Calculated properties

Task: estimate the DFT-r2SCAN result for Na5Sn [F-43m].
Answer: energy width of the hyperbolic regime 0.00 eV, CIE 1976 a,b chroma 10, CIE 1976 lightness (L*) 82, colour coordinate a* 8, b* (yellowness/blueness) -7 and minimum plasma energy over polarizations 3.89 eV

Task: estimate the DFT-r2SCAN result for BaMg3Cd2 [P6/mmm].
Answer: energy width of the hyperbolic regime 0.00 eV, CIE 1976 a,b chroma 2, CIE 1976 lightness (L*) 86, colour coordinate a* 0.00, b* (yellowness/blueness) 2 and minimum plasma energy over polarizations 4.58 eV